NdBiO2Cl2(001) (P4/nmm, No. 129) (slab: large) was studied in the study of adsorption in HSE06 (starting from r2SCAN+rVV10's structures), where its ΔE_ads(H2O) at the HSE06 level equals -0.28 eV.
scheelite-type zirconium germanate(001) (slab: large) was studied in the study of adsorption in HSE06 (starting from r2SCAN's structures), where its ΔE_ads(H2O) at the HSE06 level equals -0.82 eV, its ΔE_ads(NH3) at the HSE06 level equals -0.90 eV and its adsorption energy of H2O relative to that of NH3 at the HSE06 level equals 0.08 eV.
The (010) surface of Ba2V2O7 (P-1) was studied in the study of adsorption in HSE06 (starting from r2SCAN's structures), where its ΔE_ads(H2O) at the HSE06 level equals -0.80 eV, its ΔE_ads(NH3) at the HSE06 level equals -0.63 eV and its adsorption energy of H2O relative to that of NH3 at the HSE06 level equals -0.17 eV.